First-principles data

B2O6PbSr in R-3 by r2SCAN => calculated density 5.42 g/cc, signed distance to the hull of all other phases (positive above) -7 meV/atom, cohesive energy per atom 5.75 eV atom⁻¹
BBi3O9Te in P63 by HSE06, on the structure from r²SCAN, of the electrons alone, at long wavelengths => HSE06-calculated refractive-index anisotropy Δn 0.003, n_HSE06 2.126
lanthanum hydride oxide (LaHO) in F-43m by r2SCAN => ΔEf -2.40 eV atom⁻¹
BrH2Li2N in Pmmn by an optimally tuned hybrid with spin-orbit coupling => computed bandgap energy 6.70 eV
BaH4O6 in C2/c by r2SCAN => calculated density 3.78 g/cc, signed distance to the hull of all other phases (positive above) 237 meV/atom, cohesive energy per atom 3.53 eV atom⁻¹ [expt.: BaH4O6 (β): density = 3.38 g/cm³ (X-ray)]
Tc2Os intermetallic in P63/mmc by PBEsol => logarithmically averaged phonon energy ħω_log 21.0 meV, defect-free London length λL 33 nm, intrinsic coherence length ξ0 108 nm, relative spread of the superconducting gap Δk across the Fermi surface 45 %, twice the first moment of the Eliashberg function α²F(ω) 318 meV²
LaCuSn intermetallic in P63mc by PBEsol => calculated density 7.51 g/cc, total density of states (TDOS) at EF 0.15 per eV per atom
Ba3C3IrN3 in P63/m by HSE06 => computed smallest direct gap 1.72 eV
KTm2PS2 in P-3m1 by r2SCAN => calculated density 5.47 g/cc, signed distance to the hull of all other phases (positive above) 7 meV/atom
Sc2CrO6 (scandium chromium oxide) in C2/c by r2SCAN => magnetic moment 0.00 μ_B/atom
TaWC in P3m1 by isotropic Eliashberg theory in PBEsol => isotropic Migdal–Eliashberg critical temperature 0.0 K
CsCa(CO3)F in P-6m2 by r2SCAN => electronic dielectric constant 2.53, lowest Γ-point optical vibrational wavenumber -99 cm-1, highest Γ-point phonon frequency including LO–TO splitting 1551 cm-1
Th3C2N in P-3m1 by phonons alone in PBEsol, at 300 K => electronic mean free path ℓ at T = 300 K 3.5 nm
BrCs3Ge2Pt2 in Pmmn by r²SCAN+rVV10 => magnetic moment 0.00 μ_B/atom
MnP-type platinum monogermanide in Pnma by r²SCAN, for the best-conducting or the mean polarisation (remark: above a zero of ε1 at 1.42 eV that is too damped to count) => energy of the first plasmon for the polarisation of highest conductivity or averaged over polarisations 19.15 eV
NaLi3Zn2Cl8 in P21/m by r2SCAN => clamped-ion permittivity ε∞ computed with the r2SCAN functional 2.78
LiSrN in P4/nmm by r²SCAN+rVV10 => magnetic moment 0.00 μ_B/atom
CuBe intermetallic in Cmcm by anisotropic Eliashberg theory in PBEsol => superconducting transition temperature from anisotropic Eliashberg theory 0.0 K
BaAcTl2 intermetallic in P4/mmm by r2SCAN => calculated density 8.66 g/cc, signed distance to the hull of all other phases (positive above) 13 meV/atom, cohesive energy per atom 2.94 eV atom⁻¹, total density of states (TDOS) at EF 0.74 per eV per atom
Sc2NbMoC4 in R-3m by r2SCAN => magnetic moment 0.00 μ_B/atom
BrNZn2 in Pna21 by r²SCAN+rVV10 => largest squared coupling factor of the longitudinal thickness mode 0.8 %, maximum longitudinal piezoelectric strain coefficient 5.9 pC/N, e33,max 0.31 C m⁻², highest e31,f of a substrate-clamped film 0.54 C m⁻², g33,max 40.7 mV m/N, largest ratio of the squared effective piezoelectric coefficient e31,f to the absolute permittivity 1.6 GPa
Rb2AgPdCl5 (rubidium silver palladium chloride) in Cmmm by HSE06 => computed smallest direct gap 2.53 eV, calculated density 3.38 g/cc, signed distance to the hull of all other phases (positive above) 80 meV/atom
CaPPo2Y2 in P-3m1 by r²SCAN+rVV10 => magnetic moment 0.00 μ_B/atom
AgNbMoO6 (silver niobium molybdenum oxide) in Ima2 by r²SCAN with independent particles and HSE06's gap, at long wavelengths => long-wavelength birefringence in the independent-particle approximation 0.191, long-wavelength refractive index (IPA) 2.14